Fe₄PtRe₃ [Fmm2]
functional: GGA-PBEsol
formation energy: -0.07 eV per atom

TiNb₂HfO₈ [Imm2]
functional: r²SCAN
formation energy: -3.10 eV per atom

Ga₂AlNi₆Y₆ [Immm]
functional: BEEF-vdW
remark: doubtful: it includes the strain energy of another functional's geometry
formation energy: -0.57 eV per atom

In₅Zn₂Zr₂Hf₂ [Pm]
functional: r2SCAN+SOC
formation energy: -0.33 eV per atom

RuCoAl [Cmcm]
functional: DFT-LDA
remark: doubtful: it includes the strain energy of another functional's geometry
formation energy: -0.17 eV per atom

BiInPd₂Ti₂ [I4̄2d]
functional: GGA-PBEsol
formation energy: -0.42 eV per atom

AlCu₆La₂ [P3̄m1]
functional: GGA-PBEsol
formation energy: -0.15 eV per atom

Ni₂Ru₂Mo [I4mm]
functional: r²SCAN
formation energy: 0.17 eV per atom

GdO₂ [C2/m]
functional: rMS-RPBEl
remark: doubtful: it includes the strain energy of another functional's geometry
formation energy: -2.75 eV per atom

eta-AuSn4 [Ccce]
functional: vdW-DF
formation energy: 0.02 eV per atom
experiment: AuSn4 (η, Aea2): formation enthalpy = -38.7 kJ/mol (273 K)

Mg3Y2Au4 [P-3m1]
functional: GGA-PBEsol
formation energy: -0.67 eV per atom

Ga6As5Sb [Cm]
functional: MACE-MPA-0 (machine-learned potential)
formation energy: -0.18 eV per atom